Simulation summary

We ran RPBE ΔSCF on r²SCAN+rVV10 geometries on a surface W atom (bonded to 10 W, and to O of the adsorbate; 0.1 Å above the adsorbate-free surface's top heavy atom; one of 2 alike) beside reacted Si(OEt)4 (split into C6H15O3Si (on W) and C2H5O (on W)) on bare W(110) surface (coverage 0.88 per nm²) (remark: its lab check passed, but had no case like this; other products may be lower) and found that its W 4f7/2 XPS peak position on a Fermi-referenced binding-energy scale calibrated with one measured line is 31.34 eV and its W 4f7/2 BE shift from the substrate signal is -0.06 eV.
We ran r²SCAN ΔSCF on r²SCAN+rVV10 geometries on a W atom (bonded to O and 4 Cl, and to O of the surface) of intact adsorbed WOCl4 on a-Al2O3 (7.2 OH/nm²) (coverage 0.90 per nm²) (remark: its lab check passed, but had no case like this; one small patch, and a learned potential made the glass; the surface is metastable, as it has a lower form; its calibration, in a metal, may not carry over; a bond of the surface opens; less sure, as electrons probably drifted into a level that the hole pulls down; functionals disagree widely; less sure for a transition metal in a compound) and found that its W 4f7/2 XPS peak position on a binding-energy scale zeroed at the adsorbate-free surface's vacuum level and calibrated with one measured line is 41.03 eV.
When a W atom (bonded to 2 O at 2.11 to 2.18 Å and 7 W at 2.64 to 3.23 Å; in the electrode's outer plane) in a stack of sandwich of m-phase HfO2(010) between tungsten (110) slabs (oxygen content raised by 5.6 atoms per nm²) is calculated with r²SCAN ΔSCF (remark: atoms' shifts narrowly missed their lab check; one small model of the interface), the Fermi-level-referenced W 4f7/2 binding energy (calibrated with one measured line) is 31.31 eV and the W 4f BE shift vs. the electrode-interior average is 0.22 eV.
We ran PBEsol ΔSCF on r²SCAN+rVV10 geometries on a W atom (in Cl4W; bonded to 4 Cl, and to N of the surface) of the adsorbed product of the step N-H* + WCl5 → N-WCl4* + HCl on β-Si3N4(0001) with 6.0 NH2 and 6.0 NH per nm² (coverage 0.67 per nm²) (remark: its lab check passed, but had no case like this; its calibration, in a metal, may not carry over; the product may have lower forms; about the mean of a spin-split line; less sure for a transition metal in a compound) and found that its W 4f7/2 XPS peak position on a binding-energy scale zeroed at the adsorbate-free surface's vacuum level and calibrated with one measured line is 37.02 eV.
We ran r²SCAN ΔSCF on r²SCAN+rVV10 geometries on a W atom (in Cl5W; bonded to 5 Cl, and to O of the surface) of reacted WCl6 (split into Cl5W (on Ir and O) and Cl (on Ir)) on (2×2) phase of fcc-site O on Ir(111) at 1/4 ML coverage (coverage 0.98 per nm²) (remark: its lab check passed, but had no case like this; its calibration, in a metal, may not carry over; other products may be lower; less sure for a transition metal in a compound) and found that its W 4f7/2 XPS peak position on a Fermi-referenced binding-energy scale calibrated with one measured line is 33.27 eV.
We ran r²SCAN ΔSCF on r²SCAN+rVV10 geometries on a surface W atom (bonded to 5 O; 2.4 Å below the surface's top heavy atom; one of 4 alike) of clean monoclinic WO3(001) slab (remark: its lab check passed, but had no case like this; its calibration, in a metal, may not carry over; functionals disagree widely; less sure for a transition metal in a compound) and found that its EB(W 4f7/2) (E_vac = 0, calibrated to one experimental line) is 41.93 eV.
When a W atom (bonded to 6 F, and to O of the surface) of intact adsorbed WF6 on clean monoclinic HfO2(-111) slab (coverage 0.76 per nm²) is calculated with PBEsol ΔSCF on r²SCAN+rVV10 geometries (remark: its lab check passed, but had no case like this; its calibration, in a metal, may not carry over; at best metastable, as a reacted form is lower; less sure, as electrons probably drifted into a level that the hole pulls down; functionals disagree widely; less sure for a transition metal in a compound), the W 4f7/2 XPS peak position on a binding-energy scale zeroed at the adsorbate-free surface's vacuum level and calibrated with one measured line is 41.98 eV.
When an added W atom (bonded to 5 O at 1.78 to 1.94 Å; 2.3 Å into the amorphous InGa3Zn2O8 from the interface) at W on Ga's site with added H (charge +4; 2.8 Å into the amorphous InGa3Zn2O8 from the interface) in a stack of amorphous InGa3Zn2O8 capped with amorphous Al2O3 is calculated with HSE06 ΔSCF (remark: atoms' shifts narrowly missed their lab check; one small model of the interface; includes a wider rearrangement of the stack; a lower structure may be missing), the W 4f7/2 binding energy relative to the valence band maximum of amorphous InGa3Zn2O8, calibrated to one measured peak is 33.70 eV.
We ran r²SCAN ΔSCF on r²SCAN+rVV10 geometries on a surface W atom (bonded to 3 N; 2.2 Å below the surface's top heavy atom; one of 16 alike) of bare tetragonal W2N(001), of the β-Mo2N type (remark: its lab check passed, but had no case like this; the surface is metastable, as it has a lower form; its calibration, in a metal, may not carry over) and found that its W 4f7/2 XPS peak position on a Fermi-referenced binding-energy scale calibrated with one measured line is 31.80 eV.
When a surface W atom (bonded to 6 C; 2.8 Å below the surface's top heavy atom; one of 12 alike) of bare WC(0001), ending in W is calculated with RPBE ΔSCF on r²SCAN+rVV10 geometries (remark: its lab check passed, but had no case like this; the slab is probably too thin, so it may be 0.4 eV off; its calibration, in a metal, may not carry over), the W 4f7/2 XPS peak position on a Fermi-referenced binding-energy scale calibrated with one measured line is 31.73 eV.
We ran r²SCAN ΔSCF on r²SCAN+rVV10 geometries on a W atom (bonded to 6 C) of intact adsorbed W(CO)6 on clean NiSi(010) (Pnma setting, b the shortest axis) (coverage 0.89 per nm²) (remark: its lab check passed, but had no case like this; the thin slab distorts; the surface is metastable, as it has a lower form; its calibration, in a metal, may not carry over; a bond of the surface opens; less sure for a transition metal in a compound) and found that its W 4f7/2 XPS peak position on a Fermi-referenced binding-energy scale calibrated with one measured line is 31.22 eV.
When a W atom (bonded to 2 O at 2.13 to 2.17 Å, 1 Cl at 2.44 Å and 7 W at 2.62 to 3.27 Å; bonded to the added Cl; in the electrode's outer plane that the polarization points towards) at Cl on O's site (1.5 Å into the orthorhombic Hf0.5Zr0.5O2 from the electrode's outer plane that the polarization points towards) in a stack of W(001)/orthorhombic Hf0.5Zr0.5O2/W(001) stack with 6.0 extra O atoms per nm² is calculated with PBEsol ΔSCF on r²SCAN geometries (remark: atoms' shifts narrowly missed their lab check; one small model of the interface; the stack has a lower, rebuilt form; includes a wider rearrangement of the stack), the Fermi-level-referenced W 4f7/2 binding energy (calibrated with one measured line) is 31.44 eV, the EB(W 4f) − mean EB(W 4f, defect-free electrode interior) is 0.39 eV, the W 4f initial-state shift with respect to the average binding energy in the electrode interior of the defect-free stack is 0.55 eV and the W 4f final-state shift vs. the mean peak position in the electrode interior in the absence of the defect is -0.16 eV.
We ran r²SCAN ΔSCF on r²SCAN+rVV10 geometries on a W atom (in F4W; bonded to 4 F, and to 2 Si of the surface) of reacted WF6 (split into F4W (on Si and Ti), F (on Si and Ti) and F (on Ti)) on clean C54 TiSi2(001) surface (coverage 0.64 per nm²) (remark: its lab check passed, but had no case like this; the thin slab distorts; the surface is metastable, as it has a lower form; its calibration, in a metal, may not carry over; other products may be lower; less sure for a transition metal in a compound) and found that its W 4f7/2 XPS peak position on a Fermi-referenced binding-energy scale calibrated with one measured line is 32.87 eV.
When a W atom (bonded to 5 Cl, and to Al of the surface) of intact adsorbed WCl5 on bare, unpassivated (110) RuAl (coverage 1.00 per nm²) is calculated with PBEsol ΔSCF on r²SCAN+rVV10 geometries (remark: its lab check passed, but had no case like this; its calibration, in a metal, may not carry over; at best metastable, as a reacted form is lower; about the mean of a spin-split line; less sure for a transition metal in a compound), the W 4f7/2 XPS peak position on a Fermi-referenced binding-energy scale calibrated with one measured line is 32.17 eV.
We ran RPBE ΔSCF on r²SCAN+rVV10 geometries on a W atom (in C10H24N3W; bonded to 3 N, and to Ru of the surface) of reacted W(NtBu)2(NMe2)2 (split into C10H24N3W (on Ru) and C2H6N (on Ru)) on bare Ru(0001) surface (coverage 0.63 per nm²) (remark: its lab check passed, but had no case like this; its calibration, in a metal, may not carry over; other products may be lower; less sure for a transition metal in a compound) and found that its W 4f7/2 XPS peak position on a Fermi-referenced binding-energy scale calibrated with one measured line is 31.99 eV.
When a W atom (bonded to 3 O at 2.05 to 2.38 Å and 8 W at 2.63 to 3.29 Å; in the electrode's outer plane) in a stack of a-Al2O3 between two W(110) contacts (6.2 extra O/nm²) is calculated with PBEsol ΔSCF on r²SCAN geometries (remark: atoms' shifts narrowly missed their lab check; one small model of the interface; the stack has a lower, rebuilt form), the Fermi-level-referenced W 4f7/2 binding energy (calibrated with one measured line) is 31.69 eV, the W 4f BE shift vs. the electrode-interior average is 0.53 eV, the initial-state contribution to the W 4f core-level shift relative to the mean line inside the electrode is 0.67 eV and the screening part of the W 4f XPS chemical shift, measured from the mean peak position inside the electrode is -0.14 eV.
When the mean line of the regular W atoms inside the electrode in a stack of a-SiO2 between two W(110) contacts (1.8 extra O/nm²) is calculated with r²SCAN ΔSCF (remark: one small model of the interface; the stack has a lower, rebuilt form), the Fermi-level-referenced W 4f7/2 binding energy (calibrated with one measured line) is 31.11 eV.